Simulation summary

Formula; System; Theory; Remark; Result
amorphous SiO2 with 4.1 OH per nm²; "reaction O-[C4H12NSi]* + Ru(EtCp)(NC4H4) → O-Ru(NC4H4)* + [C4H12NSi]EtCp (Ru(EtCp)(NC4H4) = (ethylcyclopentadienyl)(pyrrolyl)ruthenium) at a full inhibitor layer of bis(dimethylamino)dimethylsilane (bound by SiMe2(NMe2)2 + H* → SiC4H12N* + C2H7N; 2.1 per nm²), 1.45 nm² cell, gas at 10 Pa"; transition-state theory on r2SCAN+rVV10; "not checked against measurements; a higher saddle may lie on the way; from a constrained structure, not a true saddle; one patch of a glass that a learned potential made; the slab has a lower form; with estimated vibrations"; "log10 of the prefactor of the reaction from the adsorbed state in s⁻¹ (250 °C) 11.8; log10 of the rate constant of the reaction from the adsorbed state in s⁻¹ (250 °C) -23.4"
amorphous Si3N4 with 4.3 NH2 and 4.3 NH per nm²; "reaction [CHO2]* + HfCl4 → Cl* + [CHO2]HfCl3 at a full inhibitor layer of HCOOH (bound by HCOOH + NH2* → CHO2* + NH3; 4.3 per nm²), 1.16 nm² cell, gas at 10 Pa"; transition-state theory on r2SCAN+rVV10; "not checked against measurements; its edge-sharing tetrahedra may be unusually reactive; one patch of a glass that a learned potential made; the slab has a lower form; with estimated vibrations"; "log10 of the prefactor of the reaction from the adsorbed state in s⁻¹ (250 °C) 11.8; log10 of the rate constant of the reaction from the adsorbed state in s⁻¹ (250 °C) -9.6"
Cu₂O(100) with a bridging OH density of 5.6 nm⁻², as a model of the native oxide on Cu; "reaction [C2H3O2]* + MoCl5 → Cl* + [C2H3O2]MoCl4* at a full inhibitor layer of acetic acid (bound by AcOH + OH* → C2H3O2* + H2O; 5.6 per nm²), less one molecule per cell,, 1.43 nm² cell, gas at 10 Pa"; transition-state theory on r2SCAN+rVV10; "not checked against measurements; from a constrained structure, not a true saddle; the constraint may raise the top; with estimated vibrations"; "log10 of the prefactor of the reaction from the adsorbed state in s⁻¹ (400 °C) 13.2; log10 of the rate constant of the reaction from the adsorbed state in s⁻¹ (400 °C) 7.7"
bare ruthenium(0001); "reaction Ru(tmm)(CO)3 → Ru(tmm)(CO)2* + CO* (Ru(tmm)(CO)3 = tricarbonyl(trimethylenemethane)ruthenium) at a full inhibitor layer of acetic acid (bound by AcOH → C2H3O2* + ½ H2; 7.6 per nm²), less one molecule per cell,, 1.57 nm² cell, gas at 10 Pa"; transition-state theory on r2SCAN+rVV10; "not checked against measurements; from a constrained structure, not a true saddle; the inhibitors move aside, over an unknown barrier; with estimated vibrations"; "log10 of the prefactor of the reaction from the adsorbed state in s⁻¹ (250 °C) 12.5; log10 of the rate constant of the reaction from the adsorbed state in s⁻¹ (250 °C) -12.3"
amorphous HfO₂ with 6.7 OH per 100 Å² of surface; "reaction [C4H9S]* + Hf(NMe2)4 → NMe2* + [C4H9S]Hf(NMe2)3 (Hf(NMe2)4 = tetrakis(dimethylamido)hafnium) at a full inhibitor layer of butanethiol (bound by BuSH + OH* → C4H9S* + H2O; 3.3 per nm²), 1.19 nm² cell, gas at 10 Pa"; transition-state theory on r2SCAN+rVV10; "not checked against measurements; from a constrained structure, not a true saddle; one patch of a glass that a learned potential made; with estimated vibrations"; "log10 of the prefactor of the reaction from the adsorbed state in s⁻¹ (250 °C) 7.5; log10 of the rate constant of the reaction from the adsorbed state in s⁻¹ (250 °C) -2.3"
bare TiN(100) slab; "reaction [C4H9S]* + MoF6 → F* + [C4H9S]MoF5 at a full inhibitor layer of butanethiol (bound by BuSH → C4H9S* + ½ H2; 5.6 per nm²), less one molecule per cell,, 1.78 nm² cell, gas at 10 Pa"; transition-state theory on r2SCAN+rVV10; "not checked against measurements; from a constrained structure, not a true saddle; the adsorbed precursor is ionized, so this holds only at about one per cell; the products lie above the transition state; the reference layer relaxed to a lower form; the top may be a constrained point on the way into the layer; with estimated vibrations"; "log10 of the prefactor of the reaction from the adsorbed state in s⁻¹ (400 °C) 12.2; log10 of the rate constant of the reaction from the adsorbed state in s⁻¹ (400 °C) 10.7"
bare Pt(111); reaction HfCp2Me2 → Hf(C5H5)2Me* + Me* (HfCp2Me2 = bis(cyclopentadienyl)dimethylhafnium), 1.07 nm² cell, gas at 10 Pa; transition-state theory on r2SCAN+rVV10; "this method missed its lab check on sticking probabilities; a lower path may exist; a lower, reacted state exists; its electronic state is in doubt; with estimated vibrations"; "log10 of the prefactor of the reaction from the adsorbed state in s⁻¹ (250 °C) 13.1; log10 of the rate constant of the reaction from the adsorbed state in s⁻¹ (250 °C) 11.6"
bare copper(111); "reaction MoCl5 → MoCl5* (between the inhibitors) at a full inhibitor layer of acetic acid (bound by AcOH → C2H3O2* + ½ H2; 6.7 per nm²), less one molecule per cell,, 1.48 nm² cell, gas at 10 Pa"; transition-state theory on r2SCAN+rVV10; "not checked against measurements; from a constrained structure, not a true saddle; the adsorbed precursor is ionized, so this holds only at about one per cell; the inhibitors move aside, over an unknown barrier; the top may be a constrained point on the way into the layer; with estimated vibrations"; "log10 of the prefactor of the reaction from the adsorbed state in s⁻¹ (400 °C) 12.2; log10 of the rate constant of the reaction from the adsorbed state in s⁻¹ (400 °C) 10.3"
amorphous WO₃ with 4.1 OH/nm² (model of the native oxide on W); "reaction MoCl5 → MoCl4* + Cl* at a full inhibitor layer of bis(dimethylamino)dimethylsilane (bound by SiMe2(NMe2)2 + 2 H* → SiC4H13N* + C2H7N; 2.0 per nm²), 1.46 nm² cell, gas at 10 Pa"; transition-state theory on r2SCAN+rVV10; "not checked against measurements; from a constrained structure, not a true saddle; one patch of a glass that a learned potential made; the reference layer relaxed to a lower form; with estimated vibrations"; "log10 of the prefactor of the reaction from the adsorbed state in s⁻¹ (400 °C) 12.5; log10 of the rate constant of the reaction from the adsorbed state in s⁻¹ (400 °C) 10.1"
bare tungsten(110); "reaction [C6H13S]* + HfCl4 → Cl* + [C6H13S]HfCl3 at a full inhibitor layer of hexanethiol (bound by HexSH → C6H13S* + ½ H2; 6.1 per nm²), less one molecule per cell,, 1.48 nm² cell, gas at 10 Pa"; transition-state theory on r2SCAN+rVV10; "not checked against measurements; from a constrained structure, not a true saddle; the reference layer relaxed to a lower form; the top may be a constrained point on the way into the layer; with estimated vibrations"; "log10 of the prefactor of the reaction from the adsorbed state in s⁻¹ (250 °C) 12.1; log10 of the rate constant of the reaction from the adsorbed state in s⁻¹ (250 °C) -6.6"
amorphous Al₂O₃ with 7.2 OH per 100 Å² of surface; "reaction O-[C3H7Cl2Si]* + MoCl5 → O-MoCl4* + [C3H7Cl2Si]Cl at a full inhibitor layer of trichloro(propyl)silane (bound by Si(nPr)Cl3 + H* → SiC3H7Cl2* + HCl; 2.7 per nm²), 1.11 nm² cell, gas at 10 Pa"; transition-state theory on r2SCAN+rVV10; "not checked against measurements; one patch of a glass that a learned potential made; the slab has a lower form; with estimated vibrations"; "log10 of the prefactor of the reaction from the adsorbed state in s⁻¹ (400 °C) 10.6; log10 of the rate constant of the reaction from the adsorbed state in s⁻¹ (400 °C) -1.5"
hydroxylated m-ZrO₂(1̄11) with 4.5 bridging OH/nm²; "reaction O-[C4H12NSi]* + Zr(NMe2)4 → O-Zr(NMe2)3* + [C4H12NSi]NMe2* (Zr(NMe2)4 = tetrakis(dimethylamido)zirconium) at a full inhibitor layer of bis(dimethylamino)dimethylsilane (bound by SiMe2(NMe2)2 + H* → SiC4H12N* + C2H7N; 2.3 per nm²), less one molecule per cell,, 1.33 nm² cell, gas at 10 Pa"; transition-state theory on r2SCAN+rVV10; "not checked against measurements; an unconfirmed saddle; with estimated vibrations"; "log10 of the prefactor of the reaction from the adsorbed state in s⁻¹ (250 °C) 13.1; log10 of the rate constant of the reaction from the adsorbed state in s⁻¹ (250 °C) -25.7"
amorphous TiO₂ with 4.1 OH sites per square nanometer on which Ru(dmbd)(CO)₃ has released CO to leave adsorbed Ru(dmbd)(CO)₂; reaction Ru(dmbd)(CO)2* + H2 → RuH(CO)2(dmbd·H)* (and then RuC8H12O2 leaves to the gas), 1.46 nm² cell, gas at 10 Pa; transition-state theory on r2SCAN+rVV10; "not checked against measurements; a lower path may exist; one patch of a glass that a learned potential made; the saddle may be that of another motion"; "log10 of the prefactor of the reaction from the adsorbed state in s⁻¹ (250 °C) 14.2; log10 of the rate constant of the reaction from the adsorbed state in s⁻¹ (250 °C) 5.0"
bare Mo(110); "reaction Ru(EtCp)2 → Ru(EtCp)* + EtCp* (Ru(EtCp)2 = bis(ethylcyclopentadienyl)ruthenium) at a full inhibitor layer of ethanol (bound by EtOH → C2H5O* + ½ H2; 5.9 per nm²), less one molecule per cell,, 1.54 nm² cell, gas at 10 Pa"; transition-state theory on r2SCAN+rVV10; "not checked against measurements; a spectator ligand has slipped on or left its metal; from a constrained structure, not a true saddle; the reference layer relaxed to a lower form; the top may be a constrained point on the way into the layer; with estimated vibrations"; "log10 of the prefactor of the reaction from the adsorbed state in s⁻¹ (250 °C) 12.9; log10 of the rate constant of the reaction from the adsorbed state in s⁻¹ (250 °C) -7.6"
amorphous Ta₂O₅ with 4.7 OH per 100 Å² of surface; "reaction O-[C4H12NSi]* + Hf(NMe2)4 → O-Hf(NMe2)3* + [C4H12NSi]NMe2 (Hf(NMe2)4 = tetrakis(dimethylamido)hafnium) at a full inhibitor layer of bis(dimethylamino)dimethylsilane (bound by SiMe2(NMe2)2 + H* → SiC4H12N* + C2H7N; 3.1 per nm²), 1.27 nm² cell, gas at 10 Pa"; transition-state theory on r2SCAN+rVV10; "not checked against measurements; a higher saddle may lie on the way; an unconfirmed saddle; one patch of a glass that a learned potential made; the slab has a lower form; with estimated vibrations"; log10 of the prefactor of the reaction from the adsorbed state in s⁻¹ (250 °C) 8.5
Si(100)-(2×1), with one Cl on each dimer atom; "reaction SiH3Me → SiH2Me* + H* (opening one of the surface's Si-Si bonds; SiH3Me = methylsilane), 1.18 nm² cell, gas at 10 Pa"; transition-state theory on r2SCAN+rVV10; "this method missed its lab check on sticking probabilities; a higher saddle may lie on the way; with estimated vibrations"; "log10 of the prefactor of the reaction from the adsorbed state in s⁻¹ (250 °C) 10.9; log10 of the rate constant of the reaction from the adsorbed state in s⁻¹ (250 °C) -9.7"
native oxide of molybdenum, modeled as amorphous MoO₃ with 4.1 OH per nm²; reaction O-H* + Ru(EtCp)(NC4H4) → O-Ru(NC4H4)* + EtCpH (Ru(EtCp)(NC4H4) = (ethylcyclopentadienyl)(pyrrolyl)ruthenium), 1.46 nm² cell, gas at 10 Pa; transition-state theory on r2SCAN+rVV10; "this method missed its lab check on sticking probabilities; one patch of a glass that a learned potential made; with estimated vibrations"; "log10 of the prefactor of the reaction from the adsorbed state in s⁻¹ (250 °C) 12.6; log10 of the rate constant of the reaction from the adsorbed state in s⁻¹ (250 °C) -2.2"